With DFT (r2SCAN), we obtain for cubic ZnAg₂O₄ (space group Fd-3m) a calculated density of 6.618 g/cc, a nearest-neighbor distance averaged over all atoms of 2.034 Å, an a of 8.848 Å and an average nearest-neighbor distance at the 6-coordinate Ag site of 2.178 Å. Calculations on hexagonal AgCuY₂O₄ (space group P-6m2) with WC yield an electron effective mass m* of 0.77 m0. Calculations on rhombohedral ordered AlAs₀.₄Sb₀.₆ (space group R-3m) with DFT (PBEsol) yield an atomic volume of 21.0 Å³/atom. Calculations on tetragonal Pt₉Co₂Mn (space group P4/mmm) with optB88-vdW yield a density of states within about 0.4 eV of the Fermi energy of 1.187 states/eV per atom, a spin polarization around the Fermi energy of -31.23 % and a largest single-site spin moment (m_max) of 3.790 μB. Calculations on Ti3InN (space group Pm-3m) (-1.2% biaxial strain in the (111) plane) with PET-OMat-S+D3(BJ) (machine-learned potential) yield a ΔE vs. the undeformed cell of 2.649 meV per atom and a mean in-plane normal stress in the tension-positive convention of -2.510 GPa. With r2SCAN0, we obtain for tetragonal Al₂GaTl₂N₅ (space group I-4m2) a theoretical bandgap of 1.53 eV. With DFT (PBEsol), we obtain for monoclinic CdSnMg₂Se₄ (space group C2/m) (ε_biax = +0.75% in the (010) plane) a theoretical Eg^dir of 1.474 eV. With rev-vdW-DF2, we obtain for SnTe2 (space group P63mc) an E_f of -0.12 eV per atom. Calculations on hexagonal GaMn₃ (space group P6₃/mmc) (at 6 GPa) with DFT (PBEsol) (remark: not the ground state) yield an a of 5.015 Å, a cell length c of 4.056 Å, a calculated density of 8.815 g/cc, a nearest-neighbor distance averaged over all atoms of 2.435 Å, a shortest Mn–X distance (X in the first shell) of 2.411 Å and a d_max from Mn to its first coordination shell of 2.605 Å. Experiment gives GaMn3 (D0_19, P63/mmc) a = 5.31, c = 4.358 Å (sputtered film on Ru (0001)). Experiment gives GaMn3 (tetragonal, I4/mmm) at ambient pressure a density of 7184 kg/m³ (300 K, from X-ray cell). Calculations on monoclinic BiSnS (space group C2/m) (at 6 GPa) with hybrid DFT (HSE06) yield a density of states within about 0.2 eV of the Fermi energy of 0.164 states/eV per atom. Calculations on monoclinic Co₄V₃TiGe₄ (space group Pm) with DFT (PBEsol) yield an atomic volume of 12.7 Å³/atom. With hybrid DFT (HSE06), we obtain for monoclinic GdC₂ (space group C2/c) a density of states within about 0.2 eV of the Fermi energy of 0.222 states/eV per atom, a spin polarization around the Fermi energy of -1.88 % and a largest single-site spin moment (m_max) of 6.981 μB. Calculations on γ-Ni (uniaxial strain ε = -1.5% along [111]) with DFT (r2SCAN) yield a magnetic moment of 0.72 μ_B/atom. In the lab, unstrained Ni (Fm-3m) shows a saturation moment per atom of 0.6 μB (bulk). With DFT (PBEsol), we obtain for rhombohedral YCaSe₂ (space group R-3m) an elastic constant C13 of 49.27 GPa, an elastic constant C33 of 104.3 GPa, an elastic constant C44 of 58.55 GPa, a VRH Poisson's ratio of 0.246, a vL (polycrystal) of 4.973 km/s and a transverse wave speed cT in a polycrystalline solid of 2.888 km/s. With DFT (LDA), we obtain for rhombohedral Ir₃MnO₈ (space group R-3m) (uniaxial strain ε = +2% along [11-20]) a magnetic moment of 0.19 μ_B/atom. Calculations on RbAgHgSe2 (space group I-4m2) (on the lattice of RbAgHgTe2) with mBEEF yield a theoretical Eg^dir of 0.395 eV. Calculations on monoclinic ScAgMgSe₃ (space group Cm) with DFT (LDA) yield an electron effective mass m* of 0.31 m0. With DFT (r2SCAN), we obtain for Pb4Sn2Se5Te (space group P3m1) (at 8 GPa) an atomic volume of 26.1 Å³/atom. With HSE06+D3, we obtain for monoclinic ordered ZrSe₁.₅Te₀.₅ (space group C2/m) a shortest Te–X distance (X in the first shell) of 2.894 Å and a d_max from Te to its first coordination shell of 2.902 Å. With DFT (PBEsol), we obtain for tetragonal Al₄Ni₂CoMn (space group P4/mmm) an E_f of -0.53 eV per atom. With DFT (PBEsol), we obtain for hexagonal NaYO₂ (space group P6₃/mmc) (remark: without LO-TO splitting) a maximum zone-center phonon frequency (no LO-TO splitting) of 585 cm-1. With DFT (r2SCAN), we obtain for orthorhombic NbAg₃Se₂Te₂ (space group Fmm2) an atomic volume of 26.8 Å³/atom. With BEEF-vdW, we obtain for orthorhombic Rb₂GeSb₂ (space group Ibam) a theoretical bandgap of 0.46 eV. Calculations on cubic PtCo₄Mo (space group F-43m) (ε_biax = +2% in the (001) plane) with DFT (r2SCAN) (remark: doubtful) yield a density of states within about 0.2 eV of the Fermi energy of 1.066 states/eV per atom, a spin polarization around the Fermi energy of -46.77 %, a largest single-site spin moment (m_max) of 1.913 μB, an orbital magnetic moment μL of the most magnetic species of 0.067 μB, a ΔE vs. the undeformed cell of 8.914 meV per atom and a mean in-plane normal stress in the tension-positive convention of 6.354 GPa.